## Sb5 cluster adsorbed on monolayer MoTe₂, unreacted with the surface
r2SCAN+rVV10 results
remark: this method missed its lab check
energy of the heaped or upright form relative to the flat-lying form: -0.88 eV

## bare (010) surface of NiSi (space group Pnma, b < a and b < c), C atom (in C3H9Si; bonded to 3 H and Si; one of 3 alike) of reacted SiMe3(NHSiMe3) (split into C3H9Si (on Si) and C3H10NSi (on Si)), coverage = 0.44/nm2
RPBE ΔSCF on r2SCAN+rVV10 geometries results
remark: its lab check passed, but had no case like this; the thin slab distorts; the surface is metastable, as it has a lower form; other products may be lower
C 1s BE (vs. EF, one-point calibration to experiment): 284.00 eV

## cubic dysprosium sesquioxide, Kᵢ
HSE06 results
remark: this charge state isn't settled
nearest-neighbor K-O distance (charge state -1): 2.38 Å

## AlP (F-43m) with S on 3.12% of the P sites (7.6×10²⁰ cm⁻³), periodic array of neutral dopants, at the undoped r2SCAN lattice, no spin-orbit coupling
TASK on r2SCAN geometries results
remark: the same calculation in HSE06 missed its lab check
calculated change in Eg on adding as many electrons to the undoped host in jellium: -0.049 eV
optical mass of the pristine host at the same free-electron density with compensating jellium: 0.400 m_0
unscreened plasma energy ħω_p of the undoped host at the same electron density in jellium: 1.62 eV

## isolated neutral Hf–Hg atom pair, lowest-lying electronic state obtained
scalar-relativistic r2SCAN results
highest occupied orbital eigenvalue εH at 0.45 Å: -3.70 eV
highest occupied orbital eigenvalue εH at 0.5 Å: -3.55 eV
highest occupied orbital eigenvalue εH at 0.6 Å: -3.61 eV
highest occupied orbital eigenvalue εH at 0.7 Å: -3.81 eV
highest occupied orbital eigenvalue εH at 0.8 Å: -4.30 eV
highest occupied orbital eigenvalue εH at 0.9 Å: -3.98 eV

## aqueous conversion of [Sc(C2HO4)(H2O)5]²⁺ (capped trigonal prismatic, singlet, ligand bound by 2 carboxyl O, protonated at carboxyl O) to [Sc(C2HO4)(H2O)6]²⁺ (square antiprismatic, singlet, ligand bound by 2 carboxyl O, protonated at carboxyl O), balanced by liquid water; ligand, in any protonation state: oxalate
ωB97M-V/SMD//B3LYP-D4 with 12 explicit outer waters and a learned potential's vibrations results
remark: not checked against measurements; unsure by about 10 kJ/mol
standard-state Gibbs free energy change (25 °C): 2.0 kJ/mol

## cubic RuSi (ruthenium monosilicide) (space group Pm3̄m, cubic), Zn in solid solution, chemical potentials bounded by the elemental phases or spontaneous vacancy formation, competing compounds not considered
PBEsol on r2SCAN geometries results
remark: the same calculation in r2SCAN missed its lab check; this route is in doubt
equilibrium activation energy Q for diffusion via Ru vacancies in the Ru-rich limit, measured from its lowest-energy site: 8.24 eV
equilibrium activation energy for diffusion by the Ru vacancy mechanism, relative to its most stable site (Si-rich limit): 5.48 eV

## gas-phase proton-transfer reaction Al(CH₃)₂Cl + HBr → Al(CH₃)BrCl + CH₄
transition-state theory with Eckart tunneling on PBE0-D3(BJ)//ωB97X-D3(BJ) results
remark: the same calculation in ωB97M-V missed its lab check on rates
log10(k∞/cm³ molecule⁻¹ s⁻¹) at 100 °C: -12.8
log10(k∞/cm³ molecule⁻¹ s⁻¹) at 200 °C: -12.8
log10(k∞/cm³ molecule⁻¹ s⁻¹) at 300 °C: -12.8
log10(k∞/cm³ molecule⁻¹ s⁻¹) at 400 °C: -12.8

## a parallel bilayer of MgCl2 on PtS2 in AbC AbC stacking, sites lettered from the bottom, anions in capitals, strained to a common lattice
r2SCAN+rVV10 results
remark: not checked against measurements
interlayer spacing d (between the facing atomic planes): 3.106 Å
electrostatic potential offset between vacuum plateaus (top minus bottom): 193.8 mV
interlayer shear phonon frequency with the layers treated as rigid: 19.1 1/cm
interlayer breathing mode of rigid layers: 35.1 1/cm
interlayer electron transfer (bottom to top): -5.06 ×10¹² cm⁻²

## dissociation of adsorbed Si₃H₈ into SiH₃SiH₂SiH₂* and H* on Si-terminated MoSi₂(112) (tetragonal phase) bearing 9.7 CO per nm², cell cross-section 1.24 nm^2
harmonic transition-state theory on r2SCAN+rVV10//rev-vdW-DF2 results
remark: the same calculation in rev-vdW-DF2 missed its lab check on clean surfaces' barriers; the surface itself rearranges; the layer rearranges into a lower form than its reference; the layer has a lower arrangement that the search missed; counts from the reactant's rearranged layer; the top may be too high, as its layer is in a higher form than the reactant's; may include a further rebuilding of the surface
log10 k_fwd (s⁻¹) at 200 °C: -7.5
log10 k_fwd (s⁻¹) at 300 °C: -4.0
log10 k_fwd (s⁻¹) at 400 °C: -1.5

## monoclinic hafnium(IV) oxide, F_{O}-Ti_{Hf} complex, O site with 3 Hf ligands, mean bond length 2.08 Å, net spin moment 0 μB when the charge is +1 and 1 μB when it is 0, metastable geometry at charge 0
HISS results
generalised configuration coordinate offset ΔQ between the +1 and 0 charge states: 1.79 amu^½ Å
maximum displacement of any atom between the q = +1 and q = 0 geometries: 0.14 Å

## dissociation of adsorbed CpH into adsorbed Cp and H on Ir(100)
harmonic transition-state theory on RPBE//rev-vdW-DF2 results
log10 k_fwd (s⁻¹) at 200 °C: 10.4
log10 k_fwd (s⁻¹) at 300 °C: 11.0
log10 k_fwd (s⁻¹) at 400 °C: 11.4
log10 of the reverse rate constant in s⁻¹ at 300 °C, per site at unit coverages: 3.9
common logarithm of the reaction probability per molecule striking the surface from the gas at 300 °C: 0.0

## C on Si's site near the interface of pseudomorphic Si0.75Ge0.25 on Si(001), depth 2.0 Å in Si (interface 1), site coordinated by 4 Si
HISS results
remark: one site in one model; shallow levels aren't counted
sole stable charge state within the Si₀.₇₅Ge₀.₂₅ band gap: 0.00 e

## hexagonal GaP (gallium monophosphide) (space group P6₃mc, hexagonal), wurtzite-type, stretched along [0001] with transverse and shear stresses relaxed to zero
PBEsol results
remark: not checked against measurements
engineering strain corresponding to the ideal tensile strength: 15 %

## bare Si(001)-2×1, band of the symmetric stretch of H bonded to Ge and Si (one mode per cell) at the reacting site after the step Ge2H6(g) → Ge2H5* + H* (at the two atoms of one dimer (bare Ge and bare Ge)), supercell cross-section 2.4 nm²
PBEsol results
remark: not checked against measurements; the product may have lower forms; rough, from few k-points
IIR per cell (in-plane, x + y): 53 km/mol

## antipolar orthorhombic (Pbca) ZrO2 with Ba on 6.25% of the cation sites and W on 6.25% of the cation sites, stress-free, one quasi-random Zr28Ba2W2O64 cell
HSE06 on r2SCAN+rVV10 geometries results
remark: not checked against measurements
relative energy with respect to the ferroelectric Pca2_1 phase: 4.4 meV per formula unit

## amorphous Ga₂O₃, Ga atom (bonded to 5 O at 1.86 to 2.05 Å), quenched structure 8, no defects
r2SCAN with semicore states results
remark: such values missed their lab check; a learned potential made the glass; the sign means little, as η is near 1
quadrupole interaction constant C_Q of the ⁷¹Ga nucleus: -9.8 MHz

## Cl-doped 2H-MoS₂ (P63/mmc, 6.25% of S sites substituted, 2.3×10²¹ cm⁻³), bulk layered crystal, periodic neutral dopants, undoped r2SCAN+rVV10 lattice, site symmetry 3m, no SOC
r2SCAN on r2SCAN+rVV10 geometries results
remark: the same calculation in HSE06 missed its lab check; another form is close in energy, and other methods may prefer it; its carriers are neither clearly free nor bound
calculated dopant-induced band-gap change ΔEg between host-derived band edges: -0.087 eV

## supported Re_5 cluster on bare ZrN(100), best structure from the search, no reaction with the substrate
PBEsol results
remark: the same calculation in r2SCAN+rVV10 missed its lab check
average adatom–adatom binding energy per atom of the cluster, isolated-adatom reference (positive = attractive): 1.89 eV
binding energy of one atom to the rest of the adsorbed cluster, relative to an isolated adatom (positive if bound): 2.64 eV
ΔE per atom relative to bulk metal: 2.07 eV
average binding energy per atom of the supported cluster, free-atom reference (positive = bound): 6.71 eV
E_3 + E_2 − EN (adsorbed clusters, N the total number of atoms): 4.22 eV

## P-for-Ru substitution in amorphous Ru₇₂B₂₈, mean of the per-site values
RPBE on r2SCAN geometries results
remark: not checked against measurements; a learned potential made the glass; some hops end in hardly any well; only 2 sites gave a value; sites were chosen for an easy hop of the host's atom
ΔE‡ for the hop into a neighboring Ru vacancy: 0.88 eV

## bixbyite In2O3 (space group Ia-3), Hf on In's site next to interstitial O, charge 0, spin 1/2, on the In site with 6 O at a mean 2.19 Å, about C1 symmetry, nucleus: Hf with 7 O at 2.01 to 2.21 Å, part of the defect, 2.01 Å from the atom with the most spin
HSE06 results
remark: this charge is never the stable one; the isotropic part lacks core polarization
¹⁷⁷Hf Fermi contact hyperfine interaction: -22.9 MHz
¹⁷⁷Hf anisotropic hyperfine parameter b (A∥ = a + 2b): -0.62 MHz

## Ru(0001) surface with a 1/4 ML p(2×2) oxygen adlayer in hcp hollow sites, intact adsorbed NbCl5, coverage = 0.99/nm2
r2SCAN on r2SCAN+rVV10 geometries results
work function of the adsorbate-covered surface: 5.85 eV

## amorphous In-Ga-Zn oxide (In:Ga:Zn = 3:2:1), In atom (bonded to 5 O; 3.86 Å from the defect) at an O vacancy (charge +2; the missing O was bonded to 1 In and 2 Ga; nearest metals In at 1.9 Å, Ga at 2.2 Å, Ga at 2.7 Å, Ga at 3.4 Å and Ga at 3.5 Å)
LAK on r2SCAN geometries results
remark: such values missed their lab check, which had only other elements; a learned potential made the glass; includes a lasting rearrangement of the glass
¹¹⁵In C_Q: 265 MHz

## amorphous In-Zn oxide (In:Zn = 1:2), In atom (bonded to 5 O at 2.11 to 2.17 Å), defect-free, quenched sample 3
LAK on r2SCAN geometries results
remark: such values missed their lab check, which had only other elements; a learned potential made the glass
¹¹⁵In C_Q: 211 MHz